DFT results

Task: estimate the r2SCAN+rVV10 result for Co2V2O7 (C2/m, monoclinic).
Answer: maximum local spin moment 2.632 μ_B

Q: What does HSE06 give for Pd_Al⁰ (4-fold site) in LaPd2Al2 (P4/nmm, tetragonal) (30-atom cell)?
A: The average DOS within approximately ±0.4 eV of the Fermi level is 0.558 states/eV per atom.

Q: What does PBEsol give for Zr3ScFeCo3 (C2/c, monoclinic) (remark: doubtful: it relaxed to a cell whose proportions differ from the given one's by over 8%)?
A: The cell volume per atom is 15.3 A^3/atom.

Q: What does WC give for a (010) thin film of MgTiAu4 (about 9 Å thick ({001} on the underlying tetragonal axes))?
A: The work function is 4.68 eV.

Task: estimate the PBEsol result for a (11-20) thin film of ordered YAs0.5Sb0.5 (about 8 Å thick (on the ordered crystal's own axes), with La for the outermost Y).
Answer: average distance from each atom to its closest neighbor 2.889 Å, vertical height h between the lowest and highest atoms 6.502 Å and distance from a substituted site to the nearest host atom in the film 2.844 Å

Q: What does HSE03 give for Fe substituting for Pd in a sheet of PdGeS3 (1 in 4) (remark: doubtful)?
A: The theoretical largest energy gap near the Fermi level is 1.120 eV, the total magnetization of the cell is 2 μ_B and the maximum local spin moment is 1.998 μ_B.

Task: estimate the r²SCAN result for B_i⁰ in Ag7Cu2 (C2/m, monoclinic) (36-atom cell).
Answer: largest host-atom relaxation distance 0.404 Å

Task: estimate the PBEsol result for La2Zr2O5Te2 (I4/mmm, tetragonal).
Answer: c13 54.73 GPa, c33 73.97 GPa, c44 32.79 GPa, νH 0.266, aggregate compressional wave velocity VP 4.763 km/s and transverse acoustic velocity vT in polycrystalline form 2.688 km/s

Q: What does HSE06 give for CuAl2Se4(101) surface (I-42m, tetragonal) (14.3 Å film)?
A: The work function is 6.15 eV.

Q: What does r2SCAN+D3(BJ) give for Pd_i⁰ in YAgPd6O8 (Pm-3, cubic) (32-atom cell, from the pure elements)?
A: The defect formation enthalpy ΔHf is 3.54 eV.

Q: What does HSE06 give for Ca4In2O(001) surface (I41/amd, tetragonal) (13.7 Å film)?
A: The average DOS within approximately ±0.2 eV of the Fermi level is 0.565 states/eV per atom.

Q: What does PBEsol give for RbAgI2(100) surface (I-4m2, tetragonal) (9.0 Å film)?
A: The surface energy per unit area is 0.15 J m-2.